{"compound": "formation of RuH(C₆H₆)(CH₃) from Ru(C₆H₆) and CH₄ by gas-phase oxidative addition", "method": "transition-state theory with Eckart tunneling on ωB97M-V//ωB97X-D3(BJ) (ωB97X-V for some structures)", "remark": "this method missed its lab check on rates; spin-contaminated; a lower saddle may exist; needs a change of spin, so may be far slower; a far lower saddle may exist; may be far slower at low pressure; a path in another spin may be far faster", "log10 of the fraction of collisions leading to reaction at 100 °C (singlet path, high-pressure limit)": -6.2, "log10 of the fraction of collisions leading to reaction at 200 °C (singlet path, high-pressure limit)": -5.6, "log10 of the fraction of collisions leading to reaction at 300 °C (singlet path, high-pressure limit)": -5.2, "log10 of the fraction of collisions leading to reaction at 400 °C (singlet path, high-pressure limit)": -4.9}
{"compound": "Ti diffusion along the Σ5 (310)[001] symmetric tilt grain boundary in fcc Al", "method": "r2SCAN", "remark": "this method missed its lab check", "[001] diffusion activation energy, migration plus any defect formation [eV]": 1.53, "[1-30] diffusion activation energy, migration plus any defect formation [eV]": 1.87}
{"compound": "reaction Al(hfac)Cl* → Al(hfac)* + Cl* on Al/Cu-terminated η2-CuAl(001) (axes b < c < a)", "system": "hfac: hexafluoroacetylacetonate", "method": "rev-vdW-DF2", "remark": "this method missed its lab check", "transition-state energy relative to the adsorbed reactant [eV]": 0.63}
{"compound": "low quartz (SiO₂)", "system": "pair made of O-site C and Si-site As (C_O–As_Si), spin-polarized, total moment 1 μB at charge state 0 and 0 μB at charge state -1", "method": "HISS", "remark": "it has rearranged away from the named sites; this method missed its lab check", "(-/0) defect level above the top of the valence band [eV]": 6.06, "(-/0) defect level below the bottom of the conduction band [eV]": 2.92}
{"compound": "MoO₂Br₂···GeH₃ pre-reaction complex for gas-phase abstraction leading to MoO₂Br + GeH₃Br", "system": "doublet spin state", "method": "PW6B95-D3(BJ)//ωB97X-D3(BJ)", "remark": "not checked against measurements", "H(298 K) − ΣH(free reactants, 298 K) [kJ/mol]": -18.1}
{"compound": "Ga dangling bond (backed by two As and one O) with Si in place of the Ga near the interface of Al2O3 on cation-terminated In0.5Ga0.5As(001)", "system": "0.3 Å into In₀.₅Ga₀.₅As from its cation-terminated (001) underside, which forms interface 2 with Al₂O₃", "method": "HSE06", "remark": "one site in one model; this method missed its lab check", "thermodynamic charge-state transition energy (+2/+1) from the valence band top of In₀.₅Ga₀.₅As [eV]": 0.26}
{"compound": "SiO₂/4H-SiC(1-100)", "system": "O atom (bonded to 1 H at 0.96 Å and 1 Si at 1.64 Å with an angle of 114°; bonded to the added H; 1.7 Å into the amorphous SiO2 from the interface) at interstitial H (charge 0; spin moment 1 μB; 1.8 Å into the amorphous SiO2 from the interface) in a stack", "method": "HSE06", "remark": "one small model of the interface; its carriers may lie in a trap of the stack's own; the H stays a proton, with its electrons on the stack's own atoms", "ground-state O partial charge from intrinsic atomic orbitals [e]": -0.81}
{"compound": "hydroxylated HfO₂ (monoclinic) (-111), 2.3 terminal + 2.3 bridging OH/nm^2", "system": "reaction O-H* + O-Hf(OMe)3* → (O)2Hf(OMe)2* + MeOH (later ligand exchange; following O-H* + Hf(OMe)4 → O-Hf(OMe)3* + MeOH; the grafted Hf is bonded to two O of the surface), 1.31 nm² surface cell", "method": "ωB97M-V//r2SCAN+rVV10", "remark": "r2SCAN+rVV10 missed its lab check on barriers; the path ends above the lowest product, and the step's own rise may be far lower", "effective energy barrier including the desorption step (largest climb from any state to any later state) [eV]": 3.71}
{"compound": "amorphous In-Ga mixed oxide with a molar In-to-Ga ratio of 1:2", "system": "O atom (neighbours Ga at 1.87 Å (which has 5 O), Ga at 1.88 Å (4 O), In at 2.14 Å (6 O)), undefected host, quenched structure no. 2, broadening width 1 eV, energies corrected to reproduce the experimental peak in ZnO", "method": "LAK with a full core hole on r2SCAN geometries", "remark": "such values missed their lab check; a learned potential made the glass", "O K-edge onset energy (σ = 0.25 Mb) [eV]": 532.71, "centre of gravity of the oxygen K-edge X-ray absorption spectrum over 528–548 eV [eV]": 538.38, "photon energy of the 1st of 3 absorption maxima at the oxygen K edge [eV]": 534.2, "absorption peak position E_peak at the O K edge (peak 2 of 3) [eV]": 537.2, "energy of the 3rd of 3 peaks in the O K-edge XAS spectrum [eV]": 542.8}
{"compound": "monoclinic ZrO₂", "system": "pair made of Zr-site Nb and O-site Cl (Nb_Zr–Cl_O), charge 0, spin 1, on the O site with 3 Zr at a mean 2.09 Å, about C1 symmetry, nucleus: O with 3 Zr at 2.14 to 2.29 Å and 1 Nb at 2.23 Å, 2.23 Å from the atom with the most spin", "method": "r2SCAN on HSE06 geometries", "remark": "in a test radical the isotropic part was over 25% off the all-electron value", "¹⁷O Fermi contact term [MHz]": -1.69, "A_dip(¹⁷O) (A∥ = A_iso + 2A_dip) [MHz]": 1.55}
{"compound": "amorphous In-Zn mixed oxide with a molar In-to-Zn ratio of 5:1", "system": "O atom (bonded to 3 In and 1 Zn at 2.15 to 2.20 Å), quenched structure 4, no defects", "method": "HSE06 on r2SCAN geometries", "remark": "such values missed their lab check; a learned potential made the glass", "¹⁷O quadrupolar coupling constant C_Q [MHz]": 2.98}
{"compound": "cubic ZnTe", "system": "Te-site Ge (Ge_Te), defects of charge -2 at 1 × 10²⁰ cm⁻³, no scattering by free electrons or holes", "method": "r2SCAN + T-matrix and Boltzmann transport", "remark": "this method missed its lab check on dopants that give free carriers; the defect's scattering is probably a little low; the change in the bonds probably reaches beyond the atoms calculated", "average inverse phonon lifetime due to defects at 0.5 THz [ns⁻¹]": 0.044, "average inverse phonon lifetime due to defects at 1 THz [ns⁻¹]": 1.1, "average inverse phonon lifetime due to defects at 1.5 THz [ns⁻¹]": 37, "average inverse phonon lifetime due to defects at 2 THz [ns⁻¹]": 27}